With optB88-vdW//rev-vdW-DF2, we obtain for the reaction TiBr4(g) + Si2Cl6(g) + 5 H2(g) → TiSi2(s) + 4 HBr(g) + 6 HCl(g) (remark: this method missed its lab check, putting depositions too far uphill) an electronic reaction energy ΔEr of 8.38 eV, a Gibbs free energy change at 200 °C for gaseous reactants and products each at 1 bar of 6.17 eV, a Gibbs free energy change at 300 °C for gaseous reactants and products each at 1 bar of 5.73 eV and a Gibbs free energy change at 400 °C for gaseous reactants and products each at 1 bar of 5.29 eV. Calculations on the gas-phase ion-pair formation e⁻ + GeMe3Br → GeMe3⁺ + Br⁻ + e⁻ with PBE0-D3(BJ)//ωB97X-D3(BJ) (remark: not checked against measurements) yield a thermodynamic threshold (T = 0 K) of 6.87 eV. Calculations on the gas-phase ion-pair formation e⁻ + Zr(iPr)(OMe)3 → Zr(iPr)(OMe)2⁺ (rearranged) + OCH3⁻ + e⁻ with ωB97M-V//ωB97X-D3(BJ) (remark: not checked against measurements) yield a thermodynamic threshold (T = 0 K) of 9.01 eV. Calculations on In₂Bi (P6₃/mmc) (r2SCAN-optimized geometry) with r2SCAN + SOC + Boltzmann transport with a constant relaxation time (remark: the same calculation in r2SCAN missed its lab check on Hall coefficients for a constant mean free path; without dispersion, so weakly bound layers or chains may lie too far apart; a component's sign depends on the scattering that is assumed) yield an initial slope dρ_H/dB of the ordinary Hall resistivity for B ∥ a at 295 K (negative if electron-like) of -3.06 ×10⁻¹⁰ m³/C, a low-field ordinary Hall coefficient RH at 295 K for B ∥ c of 1.14 ×10⁻¹⁰ m³/C and a direction-averaged ordinary low-field Hall coefficient RH at 295 K (negative for electrons) of -1.66 ×10⁻¹⁰ m³/C. Calculations on the reaction Si3H8(g) + H* → Si2H5* + SiH4(g) (exchange with a surface group; the molecule's Si atom gives one of its own H atoms to the leaving group, and takes the surface's) at a surface Ge atom next to Ge on Si(001)-2x1:H (in-plane supercell area 2.36 nm²) with transition-state theory on HSE06-D3(BJ)//r2SCAN+rVV10 (remark: not checked against measurements) yield a log10 k (s⁻¹) for barrier crossing from the adsorbed state, 800 °C of 4.2 and a log10 k (s⁻¹) for barrier crossing from the adsorbed state, 1000 °C of 5.5. Calculations on the reaction Ga(CH3)* + F* + CH4(g) → Ga(CH3)2* + HF(g) at a top Ga atom (originally bonded to 6 F) on GaF₃(011̄2) (6-fold coordinated site) (2.01 nm² slab cell) with r2SCAN+rVV10 (remark: not checked against measurements; a state may be metastable) yield a reaction energy of ligand uptake of 1.91 eV. With RPBE, we obtain for Cl substituting for W at the coincidence interface of tetragonal WSi₂(110) with Ta-terminated WC-type TaN(0001) (Γ = 1/0.71 atoms/nm², 4:9 interface supercell, twisted by 0.2°, TaN lattice strained 3.1% and 2.3%) (remark: the same calculation in r2SCAN missed its lab check; an idealized interface, with no sites tried inside the TaN; the conductor would break within itself first) a Δ(2γ_int) per solute atom in the Rice-Wang model, solute on the TaN fracture surface (negative = embrittling) of -4.85 eV. Calculations on Mg on Si's site in α-quartz SiO2 (P3221) (net spin 1 μB at charge +1 and 0 μB at charge 0) with HISS (remark: it has rearranged away from the named sites; the same atoms are lower as another defect; such values missed their lab check) yield a photon energy of vertical emission on electron capture at charge +1, if radiative of 5.34 eV, a vertical photoionization energy for electron emission from charge state 0 of 8.71 eV, a classical (Franck-Condon) emission energy for radiative hole capture at charge 0 of 0.26 eV and a vertical hole photoionization energy of the defect in charge state +1 of 3.63 eV. With DD-r2SCAN, we obtain for Ge_{N} in β-Si₃N₄ (N site in a shell of 3 Si, mean radius 1.73 Å, charge states 0 and -1 with net moments of 1 μB and 0 μB respectively, the -1 state being metastable) (remark: one charge is never the lowest (negative U); such values missed their lab check) a structural relaxation energy of the q = 0 state from the atomic positions of the q = -1 state of 0.74 eV, a Huang–Rhys factor S for relaxation in charge state 0 from the geometry of charge state -1 of 8.9, an accepting-mode phonon energy ħΩ for charge state 0, along the 0/-1 configuration coordinate of 72 meV, a structural relaxation energy of the q = -1 state from the atomic positions of the q = 0 state of 0.75 eV, a Huang–Rhys factor S for relaxation in charge state -1 from the geometry of charge state 0 of 8.9 and an accepting-mode phonon energy ħΩ for charge state -1, along the 0/-1 configuration coordinate of 73 meV. With transition-state theory on rev-vdW-DF2//r2SCAN+rVV10, we obtain for MoCl5 adsorbed on a full inhibitor layer of butylphosphonic acid (bound by BuPO3H2 + OH* → PC4H10O3* + H2O; 5.6 per nm²) on model native oxide of Cu: Cu₂O(100), bridging OH coverage 5.6 per nm² (in-plane cell area 1.43 nm²) (remark: not checked against measurements; the adsorbed precursor is ionized, so this holds only at about one per cell; with estimated vibrations) an Arrhenius activation energy Ea,des for desorption of the intact molecule, T = 400 °C of 0.50 eV, a log10 of the rate constant for non-dissociative desorption in s⁻¹ at 250 °C of 11.7 and a log10 of the rate constant for non-dissociative desorption in s⁻¹ at 400 °C of 12.8. Calculations on the decomposition of *RhCl(PF₃) to *RhCl and *PF₃ on CN-modified Rh(111) (CN coverage 2.0 nm⁻²) (slab cell with a surface area of 1.01 nm²) with optB88-vdW//rev-vdW-DF2 (remark: the same calculation in rev-vdW-DF2 missed its lab check on clean surfaces' barriers; the barrier may be too high, as the path starts above the reactants' lowest state) yield an Ea from the adsorbed reactant of 1.25 eV, a reverse activation barrier from the separately adsorbed products of 1.64 eV and a transition-state destabilization relative to the clean surface, both energies referenced to the gas (positive = less stable) of 0.15 eV. With optB86b-vdW on r2SCAN geometries, we obtain for Al migration by the vacancy mechanism in NbC (Fm-3m) (on Nb's site, paired with a vacancy of Nb) (remark: the same calculation in r2SCAN missed its lab check) an activation energy for diffusion with a frozen-in vacancy concentration of 4.77 eV. With PBE0-D3(BJ)//ωB97X-D3(BJ), we obtain for the gas-phase dissociative electron attachment e⁻ + SbCl2I → SbCl2⁻ + I (remark: not checked against measurements; a ground state's spin is unsure) a thermodynamic threshold (T = 0 K) of 0.41 eV. With rev-vdW-DF2, we obtain for the Ta(CH₃C(CH₂)CH₃)Cl₄ surface species on the Al-terminated (110) facet of Al₃Ta (remark: this method missed its lab check; some starts fell apart, so it may be short-lived) a ΔE_form (ref. Ta(s), CH₄(g), HCl(g), H₂(g)) of -1.97 eV. With LAK with a full core hole on r2SCAN geometries, we obtain for an O atom (neighbours Ga at 1.84 Å (which has 4 O), Ga at 2.09 Å (5 O), Zn at 2.25 Å (5 O), In at 2.25 Å (6 O)) in amorphous InGaZnO4 (defect-free, quenched sample 1, 1 eV broadening, energy scale calibrated to ZnO's measured peak) (remark: not checked against measurements; a learned potential made the glass) an O K-edge absorption cross section at the 1st of 2 peaks of 1.15 Mb and an oxygen K-edge photoabsorption cross section at peak 2 of 2 of 0.87 Mb. Calculations on gaseous InCp (name: (cyclopentadienyl)indium) with ωB97M-V without VV10//ωB97X-D3(BJ) (remark: not checked against measurements) yield a mean static electronic polarizability ⟨α⟩ of 14.5 Å³.